{"compound": "Cd4MnS4Se(100)", "space_group": "I-4", "system": "18.3 Å film", "method": "HSE06 hybrid DFT", "magnetic moment [μB per atom]": 0.50}
{"compound": "holmium ruthenium silicide HoRu2Si2", "space_group": "I4/mmm", "system": "(100)-oriented surface, 4.1 Å film", "method": "PBEsol+SOC", "magnetic moment [μB per atom]": 0.70}
{"compound": "NiCo2Pt intermetallic", "space_group": "P3m1", "method": "DFT (PBEsol)", "magnetic moment [μB per atom]": 1.09}
{"compound": "FeCo3Pd2 intermetallic", "space_group": "P-3m1", "system": "(10-10)-oriented surface, 6.8 Å film", "method": "DFT (PBEsol)", "magnetic moment [μB per atom]": 1.45}
{"compound": "Nb2VSe4", "space_group": "C2/m", "method": "BEEF-vdW", "remark": "not the ground state", "magnetic moment [μB per atom]": 0.31}
{"compound": "cobalt gallium germanide Co5Ga4Ge", "space_group": "P4/mmm", "method": "r2SCAN meta-GGA", "magnetic moment [μB per atom]": 0.28}
{"compound": "Fe4ZnGa intermetallic", "space_group": "C2/m", "system": "(110)-oriented surface, 7.0 Å film", "method": "r²SCAN+SOC", "magnetic moment [μB per atom]": 1.68}
{"compound": "Fe2Co2Ge", "system": "(0001) film, about 12 Å thick (on the ordered crystal's own axes), with Mn for the outermost Fe", "method": "HSE06 hybrid DFT", "magnetic moment [μB per atom]": 1.99}
{"compound": "vanadium sulfide VS", "space_group": "P-6m2", "system": "(11-20)-oriented surface, 7.8 Å film", "method": "r2SCAN meta-GGA", "remark": "doubtful", "magnetic moment [μB per atom]": 0.28}
{"compound": "Li9Mg2CoO3", "space_group": "P-3m1", "method": "r2SCAN meta-GGA", "magnetic moment [μB per atom]": 0.03}
{"compound": "Rb2VCl3F(100)", "space_group": "Immm", "system": "8.4 Å film", "method": "HSE06 hybrid DFT", "remark": "not the ground state", "magnetic moment [μB per atom]": 0.43}
{"compound": "ErH3O3(0001)", "space_group": "P63/m", "system": "7.0 Å film", "method": "r2SCAN meta-GGA", "remark": "not the ground state", "magnetic moment [μB per atom]": 0.43}